DFT results

hydroxylated monoclinic HfO2(-111) surface (2.3 terminal OH/nm², 2.3 bridging OH/nm²), surface O atom (bonded to 2 Hf, and to Sn of the adsorbate; accepting an H bond from O; 0.6 Å below the adsorbate-free surface's top heavy atom) beside intact adsorbed SnCl4, coverage 0.76 per nm² by r2SCAN on r2SCAN+rVV10 geometries (remark: a bond of the surface opens) -> initial-state Bader charge of O (no core hole) -1.29 e, atoms-in-molecules (AIM) charge on O with the core vacancy present and its charge counted -0.80 e